Computed values

Formula	Space group	Method	Density of states within about 0.2 eV of the Fermi level [states/eV per atom]
Co1 Ni2 Si6	P-3m1, No. 164	TPSS	0.196